Formula  Space group  Case  Method  Remark  Result
aqueous cleavage of the Si-B bond of Si(OH)3-BH3⁻ (a cluster model of boron-doped silicon) by OH⁻  -  reactants plus 3 explicit H2O, etchant conc. 1 M, dissociative mechanism  PBE0-D3(BJ)/SMD//B3LYP-D4  this method missed its lab check; continuum solvation is poor at so high a charge  ΔGRC relative to isolated reactants (T = 25 °C) 12.9 kJ mol⁻¹; Gibbs energy of the first transition state relative to the separated reactants (Si-B breaks and 2 H transfers, 25 °C) 125.6 kJ/mol; free energy of the bond-cleaved intermediate (no replacement group bound) with respect to the isolated reactants at 25 °C 33.3 kJ mol⁻¹; Gibbs free energy change ΔG on going from the separated reactants to the second TS (Si–O bond formation) at 25 °C 67.4 kJ mol⁻¹; product-complex free energy at 25 °C, referenced to the free reactants -93.7 kJ mol⁻¹
elementary step cyclo[CH2CH2CH2CH2CH2CH2]* → cyclo[CH2CH2CH2CH2CH2CH]* + H* over Si-terminated WSi2(112) (tetragonal phase)  -  -  optB88-vdW//rev-vdW-DF2  not checked against measurements  reaction energy with each species adsorbed separately -0.84 eV
an isolated pair of neutral Ga and Mo atoms  -  lowest electronic state found, relative to the separate atoms  scalar-relativistic ωB97M-V  not checked against measurements  interaction energy ΔE_int at 2.2 Å -0.215 eV; interaction energy ΔE_int at 2.4 Å -0.847 eV
gas-phase dissociation Mo(NtBu)2H⁻ → Mo(NtBu)2⁻ + H  -  -  ωB97M-V//ωB97X-D3(BJ)  not checked against measurements; a ground state's spin is unsure  dissociation energy at 0 K 3.14 eV
clean W(110) surface  -  reaction MoCl5 → MoCl4* + Cl* at a full inhibitor layer of N,N-dimethylaniline (bound by PhNMe2 → C8H10N* + ½ H2; 2.0 per nm²), less one molecule per cell,, 10 Pa gas pressure, 1.48 nm² cell  transition-state theory on r²SCAN+rVV10  not checked against measurements; the product can fall back, so it assumes a further step that takes 1 s; with estimated vibrations  log10(r_net / s⁻¹) per site at 250 °C, competing reactions neglected -0.7; log10(r_net / s⁻¹) per site at 400 °C, competing reactions neglected -0.3; log10(r_net / s⁻¹) per site at 550 °C, competing reactions neglected -0.1
monoclinic Ga2O3  -  vacancy–hydrogen complex (Vac(Ga)–H(i)), charge -1, spin 1/2, on the Ga site with 4 O at a mean 1.84 Å, about Cs symmetry, nucleus: Ga with 4 O at 1.82 to 1.86 Å, 4.27 Å from the atom with the most spin  HSE06  the isotropic part lacks core polarization  gallium-69 contact hyperfine constant -4.06 MHz; dipolar hyperfine coupling T(⁶⁹Ga) (A∥ = A_iso + 2T) 0.39 MHz
N-for-O substitution in amorphous Ga-Zn oxide with 1 Ga to every 2 Zn  -  oxygen position formerly bound to four zinc atoms at 1.90, 1.92, 1.95 and 2.04 Å, Fermi level at the bottom of the conduction band, relative to half a molecule each of N2 and O2  DD-PBE0  a learned potential made the glass; not checked against measurements, and a related check on crystals missed; one site in one model  E^f (q = +1) 6.94 eV; E^f (q = -1) 3.18 eV
C in place of one Ru atom in the top plane of the Ru(10-11) surface  -  C relaxes off the site  rev-vdW-DF2  this method missed its lab check on pure metals  formation energy of substitutional C at the Ru site with respect to CH4(g) − 2 H2(g) and Ru(s) 1.94 eV; energy change on moving the impurity to this site from an equivalent site 4.4 Å below the surface -2.61 eV
rutile SnO2  P42/mnm  Fe on Sn's site, charge -1, spin 5/2, about D2h symmetry, nucleus: Sn with 6 O at 2.05 to 2.07 Å, 4.76 Å from the atom with the most spin, mean of 4 alike  r²SCAN on HSE06 geometries  the isotropic part lacks core polarization  ¹¹⁹Sn isotropic hyperfine parameter 0.71 MHz; A_dip(¹¹⁹Sn) (A∥ = A_iso + 2A_dip) -0.25 MHz
NH2* → NH* + H* on Al/Ni-terminated NiAl(110)  -  -  RPBE//rev-vdW-DF2  -  reaction barrier measured from the adsorbed reactant 1.09 eV
OH-terminated amorphous SiO2 (4.1 OH nm⁻²)  -  reaction O-H* + B2H6 → O-BH2* + BH3* + H2 (with further changes of bonds), surface cell area 1.45 nm²  optB88-vdW//r²SCAN+rVV10  not checked against measurements; one patch of a glass that a learned potential made; the slab has a lower form  overall energy change from isolated reactants to isolated products (with annealing of the surface) -0.37 eV
rutile TiO2/SnO2 (100) superlattice  -  5 cation planes alternating with 1, zero external stress, symmetry P2/m, a, b, c directions of undistorted rutile  PBEsol on r²SCAN+rVV10 geometries  not checked against measurements; the rutile cell can't hold a distortion that may lower it  mean O Born charge Z* parallel to a -2.89 e; site-averaged b-axis Born effective charge of oxygen -2.96 e; site-averaged BEC of O along c -3.55 e